DFT results

Chevrel phase InMo$_6$Se$_8$ (after r2SCAN structural relaxation) was studied in LAK + Boltzmann transport with a constant mean free path (remark: not checked against measurements), where its transverse orbital magnetoresistance Δρ/ρ (averaged over three axes, with field times mean free path at 100 T nm) equals 2.2 %, its transverse orbital magnetoresistance Δρ/ρ (averaged over three axes, with field times mean free path at 1000 T nm) equals 59 %, its longitudinal orbital magnetoresistance Δρ/ρ (averaged over three axes, with field times mean free path at 100 T nm) equals 1.4 % and its longitudinal orbital magnetoresistance Δρ/ρ (averaged over three axes, with field times mean free path at 1000 T nm) equals 37 %.
Within HISS, Ta on Si's site in β-Si3N4 [P63/m] (net spin 1 μB at charge 0 and 0 μB at charge -1) (remark: the spin is unsure; a lower electronic state was found; such values missed their lab check) is found to have a vertical emission energy if radiative (electron capture at charge 0) of 0.64 eV, a vertical photoionization energy (electron release from charge -1) of 2.91 eV, a vertical emission energy if radiative (hole capture at charge -1) of 3.72 eV and a vertical photoionization energy (hole release from charge 0) of 5.98 eV.